Simulation summary

Q: What does r2SCAN+U+rVV10 give for HI4V [C2/c, monoclinic]?
A: The mean Bader charge (V) is 1.42 e, the mean Bader charge (H) is 0.11 e and the mean Bader charge (I) is -0.38 e.

Q: What does r2SCAN+U+rVV10 give for Br6MnTlV [C2, monoclinic]?
A: The electrons per atom (filled shells, Tl 6s) is 2.0, the band centre from the valence band top (filled shells, Tl 6s) is -3.75 eV, the electrons per atom (filled shells, Tl 6p) is 0.8, the electrons per atom (filled shells, Mn 3d) is 5.2, the band centre from the valence band top (filled shells, Mn 3d) is -3.47 eV and the electrons per atom (filled shells, V 3d) is 3.4.

Task: estimate the r2SCAN result for Hf3Rh2Ti [P4mm, tetragonal].
Answer: electrons outside the atoms per formula unit 0.27

Q: What does r2SCAN give for Au3BaSi [R3m, rhombohedral]?
A: The states at the Fermi level per eV per atom of its element (Ba 5d) is 0.45, the states at the Fermi level per eV per atom of its element (Au 5d) is 0.044 and the states at the Fermi level per eV per atom of its element (Si 3p) is 0.19.

Task: estimate the r2SCAN result for AmNaO6SrW [Cm, monoclinic].
Answer: energy above hull 53 meV/atom, cohesive energy 5.78 eV/atom, density 7.86 g/cm³ and formation energy with spin-orbit coupling -2.769 eV/atom

Task: estimate the r2SCAN result for Au5ScZn6 [Immm, orthorhombic].
Answer: colour CIELAB (L*) 88, colour CIELAB (a*) -2, colour CIELAB (b*) 3 and colour CIELAB (C*) 3

Task: estimate the r2SCAN result for Al2BaMgZn [Imm2, orthorhombic].
Answer: permittivity at 633 nm (ε1) -1.8 and permittivity at 633 nm (ε2) 24

Task: estimate the r2SCAN result for PPd6SnSr2 [R-3m, rhombohedral].
Answer: field gradient Vzz (Sr) 1.09 ×10²¹ V/m², field gradient's asymmetry (Sr) 0.00, quadrupole coupling size (Sr) 8.01 MHz, highest NQR line (Sr) 1.33 MHz, field gradient Vzz (Sn) -23.8 ×10²¹ V/m² and field gradient's asymmetry (Sn) 0.00

Q: What does r2SCAN give for F3FrH [P21/c, monoclinic]?
A: The mean Bader charge (Fr) is 0.96 e, the mean Bader charge (H) is 0.73 e and the mean Bader charge (F) is -0.56 e.

Task: estimate the HSE06 result for C16H16I2O14Zn2 [C2, monoclinic].
Answer: calculated least direct gap 4.27 eV, calculated band gap with spin-orbit coupling 4.15 eV and calculated least direct gap with spin-orbit coupling 4.18 eV

Q: What does r2SCAN give for La2(HPO3)3·H2O [C2/c]?
A: The formation energy is -2.27 eV/atom.

Task: estimate the HSE06 result for CdCl3Fr [Pm-3m, cubic].
Answer: calculated least direct gap 3.66 eV, calculated band gap with spin-orbit coupling 3.14 eV and calculated least direct gap with spin-orbit coupling 3.48 eV

Task: estimate the HSE06 result for ClK7N12 [R-3, rhombohedral].
Answer: sizes of the largest moments within atomic spheres (N) 0.16 μB

Task: estimate the r2SCAN+U+rVV10 result for Cl8Fe3Li [C2/m, monoclinic].
Answer: mean Bader charge (Li) 0.91 e, mean Bader charge (Fe) 1.47 e and mean Bader charge (Cl) -0.67 e

Task: estimate the r2SCAN result for Ag2F8GaSr [P2/m, monoclinic].
Answer: other spins edge below the valence band top 0.27 eV and other spins edge above the conduction band bottom 2.94 eV

Task: estimate the r2SCAN+U result for La3O6V [Cmc21, orthorhombic].
Answer: elastic constant (C11) 186 GPa, elastic constant (C12) 71.3 GPa, elastic constant (C13) 88.2 GPa, elastic constant (C22) 182 GPa, elastic constant (C23) 86.1 GPa and elastic constant (C33) 234 GPa